Simulation summary

mullite-type Al4Bi2O9 by DFT-PBEsol -> formation energy -2.49 eV per atom